Calculated properties

Crystal, Symmetry, System, Method, Remark, Result
tetragonal YAlSn2, "P4/mmm, #123", "neutral vacant Sn site, 32-atom cell", r2SCAN meta-GGA, -, N(E) within ~0.4 eV of E_F 0.445 states/eV per atom
hexagonal Hf3Ta2Ge3, "P6_3/mcm, #193", -, SOGGA, -, N(E) within ~0.4 eV of E_F 0.555 states/eV per atom
rhombohedral Sn3BiTe4, "R-3m, #166", -, HSE06 hybrid DFT, -, N(E) within ~0.4 eV of E_F 0.440 states/eV per atom
tetragonal MnRh2Ga4, "P4/mmm, #123", "neutral antisite Ga on the Rh sublattice (site 1 of 2), 28-atom cell", DFT (PBEsol), "doubtful: the cells may be in different spin or electronic states, so their differences needn't come from the stated change", N(E) within ~0.4 eV of E_F 0.447 states/eV per atom; total magnetic moment per cell 0.000 Bohr magnetons; largest atomic spin magnetic moment 0.000 Bohr magnetons
tetragonal U2Pt2Sn, "P4/mbm, #127", -, rVV10, -, N(E) within ~0.4 eV of E_F 2.002 states/eV per atom; spin polarization near E_F 66.68 %; largest atomic spin magnetic moment 1.936 Bohr magnetons
monoclinic FeIrPt6, "C2/m, #12", "Co replacing Fe, 1 in 4", HSE06 hybrid DFT, -, N(E) within ~0.4 eV of E_F 0.510 states/eV per atom; spin polarization near E_F -0.45 %; total magnetic moment per cell 19.18 Bohr magnetons; largest atomic spin magnetic moment 3.807 Bohr magnetons
rhombohedral Pd2AuBi4, "R-3m, #166", -, r²SCAN+D3(BJ), -, N(E) within ~0.4 eV of E_F 0.390 states/eV per atom
orthorhombic Sc3CAs, "Cmcm, #63", "neutral vacant As site, 30-atom cell", HSE06 hybrid DFT, -, N(E) within ~0.4 eV of E_F 0.519 states/eV per atom